DFT results

HfAs (001) surface [Cmcm], t_film = 17.5 Å by PET-MAD-S 1.6 (machine-learned potential) -> surface energy 1.97 J/m2
Gd6AsO8 [P3], middle pair by MS1 (remark: doubtful: it includes the strain energy of another functional's geometry) -> interaction energy of the pair (negative for attraction) -3.639 eV
Mn2NbZr (110) surface [P4/mmm], t_film = 4.3 Å by optPBE-vdW -> density of states within about 0.2 eV of the Fermi level 1.306 states/eV per atom, spin polarisation near the Fermi level -39.35 %, largest spin moment on one atom 1.769 μB
Tl2SrBaI6 [R3], neutral I vacancy (site 1 of 2), relative to the pure elements, supercell of 30 atoms by r2SCAN -> formation energy 3.61 eV